According to LDA on r²SCAN+rVV10 geometries, a freestanding (10-10)-oriented film of wurtzite ZnO (P63mc, 6 cation layers thick) (2×1 cell, with 2 H2O taken up on each face per 34 Å² cell) (remark: not checked against measurements) has a relative energy (bulk P63mc wurtzite plus free H$_{2}$O at 0 K set to zero) of -84.7 meV per cation.